- β-magnesium dihydride (space group #205): LAK relative energy (rutile phase = 0) 50.98 meV per atom
- rutile GeO2 (space group P42/mnm), started as Pnnm: rSCAN (remark: doubtful: it includes the strain energy of another functional's geometry) relative energy (rutile phase = 0) -0.03 meV per atom
- α-PbO2-type stannic oxide: DFT-PBE relative energy (rutile phase = 0) 18.68 meV per atom
- MgF2 (magnesium difluoride) (space group #205): DFT-PBE (remark: doubtful: it includes the strain energy of another functional's geometry) relative energy (rutile phase = 0) 66.64 meV per atom